Calculations on Pu4MnFe3Si4 (P-42m) with HSE06 yield a theoretical band gap of 0.0 eV.
With r²SCAN, we obtain for rhombohedral Th3CO4 (R-3m) an electronic permittivity by r2SCAN of 6.58.
With r²SCAN, we obtain for orthorhombic zinc germanium dinitride a density of 6.05 g/cm³, an energy above competing phases of -231 meV/atom and a cohesive energy of 4.04 eV/atom.
With r²SCAN, we obtain for interstitial He in AcRu2P2 (I4/mmm) a change of the cell's net moment with one He atom added of 0.00 μB.